crystal	space group	system	method	work function φ [eV]
KZrS2 (potassium zirconium sulfide)	R-3m	(10-14) surface plane	DFT-PBE	2.76